DFT results

Formula & Space group & System & Method & Remark & Result \\
\hline
ZrMoNiSi₃ & Amm2 & lattice fixed to that of ZrHfNiSi₃ & DFT-PBEsol & - & lowest ω_opt(Γ) (< 0 if imaginary) 122.2 cm-1 \\
TaTi₂C₂N & P3m1 & - & DFT-r2SCAN & - & phonon-limited in-plane resistivity ρab at room temperature 22.66 μΩ-cm; c-axis electron-phonon resistivity at room temperature 38.06 μΩ-cm; λ 0.704; mean free path le of conduction electrons at room temperature 4.408 nm \\
MnIr₃ & P4/mmm & - & DFT-PBEsol & not the ground state & lattice parameter a 3.771 Å; c 3.776 Å; mass per unit volume 19.53 g/cm3; average nearest-neighbor distance ⟨dNN⟩ 2.666 Å; shortest Mn–X distance (X in the first shell) 2.666 Å; longest Mn bond length in the first coordination shell 2.668 Å \\
Ta3PtN & Pmmm & - & MS-PBEl & doubtful: it includes the strain energy of another functional's geometry & E_f -0.58 eV atom⁻¹ \\
MgYPtGe₂ & I4̄m2 & - & PET-OMat-S (machine-learned potential) & - & B0 96 GPa \\
K₂ZnCdSTe₂ & Cm & - & DFT (LDA) & - & calculated bandgap 1.58 eV \\
Hf₂Ta₂CN & Cmmm & - & PET-OMAD-S (machine-learned potential) & - & G_VRH 130.4 GPa; E_Hill 326.8 GPa; ν_VRH 0.253; longitudinal wave speed cL in a polycrystal 5.267 km s⁻¹; transverse elastic wave velocity in the polycrystal 3.030 km s⁻¹; Debye temperature from elastic constants 410.7 K \\
Tl₃InP₂As₂ & C2 & - & DFT-HSE06 & - & volume per atom 28.4 Å3/atom \\